formula, case, method, remark, d_NN(Re–S) at q = 0 [Å], magnitude of the Re displacement from its lattice site for defect charge 0 [Å]
wurtzite cadmium(II) sulfide, Re at the Cd position, r²SCAN+rVV10, this charge state isn't settled, 2.44, 0.04